Simulation summary

[PET-OMat-S (machine-learned potential)] ordered KBr₀.₅Cl₀.₅ (P4/mmm, No. 123): energy of mixing from KCl and KBr in the Pm-3m structure = 8.368 meV/atom